A free-standing 1.05 nm diameter [100] nanowire of NiSi2 [Fm-3m] (36 atoms per repeat, as Ni12Si24) was studied in PBEsol on rescaled r2SCAN geometries (remark: not checked against measurements), where its excess energy with respect to bulk at 0 K equals 0.500 eV per atom and its surface excess energy based on nominal area at 0 K equals 1.61 J m⁻².
Within DFT (r2SCAN), a freestanding 1.35-nm-diameter nanowire oriented along the [100] direction of cubic Cu [No. 225] (45 atoms per unit cell) (remark: not checked against measurements) is found to have an excess energy with respect to bulk at 0 K of 0.397 eV per atom and a surface excess energy based on nominal area at 0 K of 1.88 J m⁻².
Within RPBE on rescaled r2SCAN geometries, a freestanding 0.55-nm-diameter nanowire oriented along the [110] direction of cubic Ag [No. 225] (4 atoms per unit cell) (remark: not checked against measurements) is found to have an excess energy with respect to bulk at 0 K of 0.523 eV per atom and a surface excess energy based on nominal area at 0 K of 0.63 J m⁻².
A free-standing 0.56 nm diameter [10-10] nanowire of Co [P63/mmc] (10 atoms per repeat) was studied in DFT (PBEsol) (remark: not checked against measurements), where its excess energy with respect to bulk at 0 K equals 1.446 eV per atom and its surface excess energy based on nominal area at 0 K equals 3.12 J m⁻².
A free-standing 0.91 nm diameter [100] nanowire of NiAl [Pm-3m] (16 atoms per repeat, as Al8Ni8) was studied in RPBE on rescaled r2SCAN geometries (remark: not checked against measurements), where its excess energy with respect to bulk at 0 K equals 0.597 eV per atom and its surface excess energy based on nominal area at 0 K equals 1.80 J m⁻².
A freestanding 1.26-nm-diameter nanowire oriented along the [110] direction of tetragonal MoSi$_2$ [No. 139] (modeled as a periodic Mo$_{14}$Si$_{28}$ cell of 42 atoms) was studied in RPBE on rescaled r2SCAN geometries (remark: not checked against measurements), where its excess energy with respect to bulk at 0 K equals 0.576 eV per atom and its surface excess energy based on nominal area at 0 K equals 2.13 J m⁻².
A substrate-free layer, 0.24 nm thick, parallel to the (100) plane of cubic PtAl [No. 198] (2-atomic-layer slab, Al/Pt termination on both sides, each cut 0.92 Å above the adjacent Al/Pt layer) was studied in PBEsol on rescaled r2SCAN geometries (remark: not checked against measurements), where its excess energy with respect to bulk at 0 K equals 1.099 eV per atom and its surface excess energy based on nominal area at 0 K equals 1.49 J m⁻².
Within RPBE on rescaled r2SCAN geometries, a free-standing 0.61 nm diameter [0001] nanowire of WC [P-6m2] (8 atoms per repeat, as W4C4) (remark: not checked against measurements; partly reconstructed from the ideal cut) is found to have an excess energy with respect to bulk at 0 K of 1.286 eV per atom and a surface excess energy based on nominal area at 0 K of 2.98 J m⁻².
A freestanding 0.65-nm-diameter nanowire oriented along the [100] direction of cubic Ir [No. 225] (9 atoms per unit cell) was studied in RPBE on rescaled r2SCAN geometries (remark: not checked against measurements), where its excess energy with respect to bulk at 0 K equals 1.657 eV per atom and its surface excess energy based on nominal area at 0 K equals 2.97 J m⁻².
A freestanding 1.33-nm-diameter nanowire oriented along the [111] direction of cubic RuAl [No. 221] (modeled as a periodic Al$_{27}$Ru$_{27}$ cell of 54 atoms) was studied in RPBE on rescaled r2SCAN geometries (remark: not checked against measurements), where its excess energy with respect to bulk at 0 K equals 0.572 eV per atom and its surface excess energy based on nominal area at 0 K equals 2.24 J m⁻².
Within RPBE on rescaled r2SCAN geometries, a freestanding 1.35-nm-diameter nanowire oriented along the [001] direction of tetragonal CuAl$_2$ [No. 140] (modeled as a periodic Al$_{32}$Cu$_{16}$ cell of 48 atoms) (remark: not checked against measurements; partly reconstructed from the ideal cut) is found to have an excess energy with respect to bulk at 0 K of 0.299 eV per atom and a surface excess energy based on nominal area at 0 K of 1.09 J m⁻².
A freestanding 0.55-nm-diameter nanowire oriented along the [110] direction of cubic Al$_3$Sc [No. 221] (modeled as a periodic Al$_6$Sc$_2$ cell of 8 atoms) was studied in DFT (r2SCAN) (remark: not checked against measurements), where its excess energy with respect to bulk at 0 K equals 1.160 eV per atom and its surface excess energy based on nominal area at 0 K equals 1.49 J m⁻².
Within DFT (r2SCAN), a substrate-free layer, 3.03 nm thick, parallel to the (111) plane of cubic IrAl [No. 221] (35 atomic planes, top and bottom surfaces terminated by aluminum) (remark: not checked against measurements) is found to have a formation energy per atom relative to the bulk compound at 0 K (chemical potential of excess atoms taken from aluminum metal) of 0.076 eV per atom and a 0 K surface excess energy per nominal area with a metallic Al reservoir for off-stoichiometric atoms of 1.36 J m⁻².
Within r2SCAN on rescaled PBEsol geometries, a freestanding 0.96-nm-diameter nanowire oriented along the [100] direction of cubic CoAl [No. 221] (modeled as a periodic Al$_9$Co$_9$ cell of 18 atoms) (remark: not checked against measurements) is found to have an excess energy with respect to bulk at 0 K of 0.801 eV per atom and a surface excess energy based on nominal area at 0 K of 2.73 J m⁻².
A free-standing 0.87 nm thick (111) film of TiSi2 [Fddd] (with a the shortest axis and c the longest, 14 atomic layers, both faces Si-terminated and cut 0.28 Å above the next Si layer) was studied in RPBE on rescaled r2SCAN geometries (remark: not checked against measurements; partly reconstructed from the ideal cut), where its formation energy per atom relative to the bulk compound at 0 K (chemical potential of excess atoms taken from silicon in the diamond structure) equals 0.348 eV per atom and its excess energy normalized by nominal surface area (T = 0 K, extra atoms referred to diamond-phase Si) equals 1.70 J m⁻².
Within PBEsol on rescaled r2SCAN geometries, a substrate-free layer, 0.41 nm thick, parallel to the (11-20) plane of hexagonal Ru [No. 194] (thickness of 3 atomic planes) (remark: not checked against measurements) is found to have an excess energy with respect to bulk at 0 K of 1.482 eV per atom and a surface excess energy based on nominal area at 0 K of 3.60 J m⁻².